Computed values

rVV10 run on Hf₃SSe₃Te₂ (space group P3m1) finished: DOS within ~0.2 eV of EF = 0.234 states/eV per atom, isotropic shear modulus μ (Hill approximation) = 20.31 GPa, E_Hill = 50.43 GPa, elastic stiffness constant C11 = 92.12 GPa, elastic stiffness constant C12 = 18.04 GPa, elastic stiffness constant C13 = 12.88 GPa
r²SCAN+D3(BJ) run on ordered Hf₀.₅Ti₀.₅S₂ (space group P3̄m1), +1.2% biaxial strain in the (0001) plane finished: energy difference ΔE with respect to the unstrained lattice = 2.954 meV per atom, ⟨σ∥⟩ (tension positive) = 2.071 GPa